First-principles data

At the RPBE//rev-vdW-DF2 level, MoO2(acac)2 adsorbed on Mo(110) precovered with 14.3 Al per nm² (1.75 nm² cell, acac: acetylacetonate) (remark: the same calculation in rev-vdW-DF2 missed its lab check on clean surfaces; an adsorbed state may be short-lived) shows a change in adsorption energy from the clean surface (positive if weaker) of 0.55 eV.
According to r2SCAN+rVV10//rev-vdW-DF2, CH3CHOH adsorbed on Ir(111) precovered with 1.9 hfac per nm² (1.61 nm² cell, hfac: hexafluoroacetylacetonate) (remark: the same calculation in rev-vdW-DF2 missed its lab check on clean surfaces; the clean surface's cell may differ in width) has a change in adsorption energy from the clean surface (positive if weaker) of -0.15 eV.
According to r2SCAN+rVV10//rev-vdW-DF2, Ru(chd)(CO)3 adsorbed on Ru(10-15) precovered with 5.9 CO per nm² (1.69 nm² cell, chd: 1,3-cyclohexadiene) (remark: the same calculation in rev-vdW-DF2 missed its lab check on clean surfaces; an adsorbed state may be short-lived; it may split as it lands; it binds differently on the clean surface) has a change in adsorption energy from the clean surface (positive if weaker) of 0.65 eV.
At the RPBE//rev-vdW-DF2 level, SiHI2 on PF3-covered, Si-terminated CoSi2(111) (PF3 coverage 1.8 nm⁻²) (surface cell area 1.12 nm²) (remark: the same calculation in rev-vdW-DF2 missed its lab check on clean surfaces; an adsorbed state may be short-lived) shows a change in adsorption energy from the clean surface (positive if weaker) of 0.11 eV.
According to RPBE//rev-vdW-DF2, HCHO adsorbed on the (111) surface of Rh precovered with 2.5 Me-amd per nm² (1.57 nm² cell, Me-amd: N,N'-dimethylacetamidinate) (remark: the same calculation in rev-vdW-DF2 missed its lab check on clean surfaces; the clean surface's cell may differ in width) has a change in adsorption energy from the clean surface (positive if weaker) of 0.13 eV.
According to optB88-vdW//rev-vdW-DF2, CH3 adsorbed on Al-terminated RuAl(100) precovered with 1.9 dmbd per nm² (1.61 nm² cell, dmbd: 2,3-dimethylbutadiene) (remark: the same calculation in rev-vdW-DF2 missed its lab check on clean surfaces; the clean surface's cell may differ in width) has a change in adsorption energy from the clean surface (positive if weaker) of 0.00 eV.
At the rev-vdW-DF2 level, SiH2Cl adsorbed on Co/Si-terminated CoSi(100) precovered with 1.9 (Cp) per nm² (1.56 nm² cell) (remark: this method missed its lab check on clean surfaces; the clean surface's cell may differ in width) shows a change in adsorption energy from the clean surface (positive if weaker) of -0.02 eV.
At the r2SCAN+rVV10//rev-vdW-DF2 level, Si3H8 adsorbed on Si-terminated tetragonal MoSi2(112) precovered with 1.8 C6H6 per nm² (surface cell area 1.65 nm²) (remark: the same calculation in rev-vdW-DF2 missed its lab check on clean surfaces; the clean surface's cell may differ in width) shows a change in adsorption energy from the clean surface (positive if weaker) of -0.10 eV.